First-principles data

* chalcopyrite CdSnSb2, -1.2% biaxial strain in the (100) plane: HSE06 average volume per atom 34.4 Å3/atom